At the DFT code (r²SCAN) level, ⅔ F + ⅓ Br on the Si face of 3C-SiC(111) shows an Eea of 5.81 eV.
According to VASP (HSE06), mixed H/Cl-terminated Si(111) (H:Cl = 2:1) has an Eea of 4.39 eV.
At the HSE06 hybrid DFT level, 1:1:1 CN/H/SiH3-terminated 3C-SiC(111) (C face, ε = +2.6%) shows an Eea of 5.71 eV.
At the DFT code (r²SCAN) level, ⅔ CN + ⅓ H on the C face of 3C-SiC(111) at +0.8% strain shows an Eea of 8.61 eV.